First-principles data

According to DD-RSH-CAM, Ga on Si's site in zinc-blende GeSi in F-43m has a Ga–Ge nearest-neighbour bond length for charge 0 of 2.42 angstrom, a displacement of Ga from the lattice site in charge state 0 of 0.01 angstrom, a Ga–Ge nearest-neighbour bond length for charge -1 of 2.42 angstrom and a displacement of Ga from the lattice site in charge state -1 of 0.01 angstrom.